Task: estimate the PET-OMat-S (machine-learned potential) result for cadmium at the palladium position (next to 4 Cu, 5 Pd and 3 Y) in Y$_2$Pd$_5$Cu$_5$ in Pmmm, No. 47 (1 out of 10).
Answer: energy of substitution 0.84 eV

Task: estimate the DFT (PBEsol) result for Si substituting for Ga in LiIrGa2 in Fm-3m (1 in 16).
Answer: DOS within ~0.4 eV of E$_F$ 0.404 states/eV per atom

Task: estimate the hybrid DFT (HSE06) result for MgAlGaHfO$_6$ in R3, No. 146.
Answer: crystallographic density D$_x$ 6.513 g/cm3, nearest-neighbor distance averaged over all atoms 1.928 Å, lattice parameter a 5.077 Å, c-axis lattice parameter 13.55 Å, mean separation ⟨d⟩ between gallium and its 6 closest neighbors 2.011 Å and mean separation ⟨d⟩ between aluminum and its 6 closest neighbors 1.939 Å

Q: What does hybrid DFT (HSE06) give for the FePt$_4$Pd (110) surface in P4/mmm, No. 123 (7.7 Å slab)?
A: The total magnetic moment per atom is 0.81 Bohr magnetons per atom.

Q: What does SevenNet-l3i5 (machine-learned potential) give for MgLaAu2Zn2 in C2/m?
A: The C$_{44}$ is 11.34 GPa, the Hill-averaged Poisson ratio is 0.405, the longitudinal sound velocity v$_l$ (polycrystalline) is 3.247 km s⁻¹, the polycrystalline shear wave velocity is 1.297 km s⁻¹ and the elastic-constant Debye temperature T$_D$ is 158.3 K.

Q: What does r2SCAN-L give for nitrogen at the carbon position (next to 3 Nb and 1 Si) in TaNb$_2$SiC$_4$ in P3m1, No. 156 (1 out of 16)?
A: The energy of substitution is -1.72 eV.

Q: What does r2SCAN+rVV10 give for a neutral nickel-on-aluminum antisite defect (9-fold site) in La$_3$NiAl$_5$ in P31m, No. 157 (pure-element reservoirs, 27-atom supercell)?
A: The energy of formation is 0.07 eV.

Task: estimate the hybrid DFT (HSE06) result for the SrMnSi (100) surface in P4/nmm, No. 129 (3.9 Å slab).
Answer: total magnetic moment per atom 1.44 Bohr magnetons per atom

Task: estimate the DFT (PBEsol) result for a slab cut parallel to the (001) plane of Ir$_2$Ni (roughly 12 Å in thickness, a {110} face of the cubic parent, outermost iridium substituted with copper).
Answer: DOS within ~0.2 eV of E$_F$ 1.243 states/eV per atom

Task: estimate the HISS result for the vacancy-ordered double perovskite K$_2$TiCl$_6$ (111) surface (16.9 Å slab).
Answer: computed direct gap E$_g$,dir 4.211 eV

Task: estimate the r2SCAN+SOC result for magnesium at the silicon position in C54 TiSi$_2$ in Fddd, No. 70 (1 out of 24) (remark: doubtful: it includes the strain energy of another functional's geometry).
Answer: energy of substitution 1.58 eV

Task: estimate the DFT (PBEsol) result for tungsten at the silicon position in Mn5Si3-type Y$_5$Si$_3$ (1 out of 12).
Answer: DOS within ~0.4 eV of E$_F$ 0.709 states/eV per atom

Task: estimate the DFT (PBEsol) result for the Mn$_3$Co$_2$ (001) surface in C2/c, No. 15 (8.7 Å slab) (remark: doubtful).
Answer: work function Φ 4.47 eV

Q: What does DFT (PBEsol) give for the Ti$_2$Pd$_2$Sn (10$\bar{1}$1) surface in R$\bar{3}$m, No. 166 (11.1 Å slab)?
A: The work function Φ is 3.96 eV.

Task: estimate the DFT (r2SCAN) result for YPd$_3$Au$_4$ in Immm, No. 71.
Answer: lattice parameter a 3.985 Å, cell length b 4.149 Å, c-axis lattice parameter 16.84 Å, crystallographic density D$_x$ 14.27 g/cm3, nearest-neighbor distance averaged over all atoms 2.862 Å and min. internuclear distance 2.847 Å

Q: What does DFT (LDA) give for CaNiPN in P4/nmm, No. 129?
A: The computed band gap E$_g$ is 0.00 eV.

Task: estimate the DFT (r2SCAN) result for selenium at the sulfur position in Sc$_4$SbS$_2$ in P2$_1$/m, No. 11 (1 out of 8).
Answer: lattice parameter a 3.825 Å, cell length b 12.47 Å, c-axis lattice parameter 6.361 Å, average distance from the dopant site to its 6 nearest neighbors 2.653 Å and change in average atomic volume 1.268 %

Task: estimate the HISS result for neutral interstitial nitrogen in Mo$_2$Ir$_3$Rh$_3$ in P$\bar{6}$m2, No. 187 (24-atom simulation cell).
Answer: DOS within ~0.4 eV of E$_F$ 0.510 states/eV per atom

Task: estimate the HSE12s result for hafnium at the zirconium position in ZrPtPd$_2$ in P4/mmm, No. 123 (1 out of 8) (remark: doubtful: the average over energy may be far from the value at the Fermi level itself, and can even change the other way).
Answer: DOS within ~0.4 eV of E$_F$ 0.354 states/eV per atom

Task: estimate the DFT (r2SCAN) result for the TiMn$_2$Sb (110) surface in Fm$\bar{3}$m, No. 225 (6.4 Å slab) (remark: doubtful).
Answer: total magnetic moment per atom 1.43 Bohr magnetons per atom

Q: What does DFT (r2SCAN) give for lead at the platinum position in NbPt$_2$ in Immm, No. 71 (1 out of 18)?
A: The lattice parameter a is 2.830 Å, the cell length b is 4.004 Å, the c-axis lattice parameter is 8.543 Å, the average distance from the dopant site to its 12 nearest neighbors is 2.902 Å and the change in average atomic volume is 1.985 %.

Task: estimate the DFT (r2SCAN) result for a neutral zirconium-on-lanthanum antisite defect in LaZrGe in P4/nmm, No. 129 (pure-element reservoirs, 24-atom supercell).
Answer: energy of formation 0.59 eV

Task: estimate the DFT (r2SCAN) result for CaPdAu in C2/m, No. 12.
Answer: lattice parameter a 9.553 Å, cell length b 5.529 Å and c-axis lattice parameter 5.547 Å

Task: estimate the WC result for a neutral fluorine self-interstitial in Ge$_3$PO$_4$F$_3$ in P1, No. 1 (33-atom simulation cell).
Answer: computed energy gap between occupied and unoccupied states 0.680 eV